Computed values

Crystal	Case	Theory	Remark	¹⁷O quadrupolar coupling constant C_Q [MHz]
amorphous InGaZnO4 of low density (4.75 g/cm³)	O atom (bonded to 1 In and 2 Ga; 2.92 Å from the defect) at interstitial H (charge -1; as H on metal; nearest metals Ga at 1.5 Å, In at 3.0 Å, Ga at 3.2 Å, Ga at 3.4 Å and Ga at 3.5 Å)	LAK on r2SCAN geometries	such values missed their lab check; a learned potential made the glass; usually not the lowest form at this charge	5.98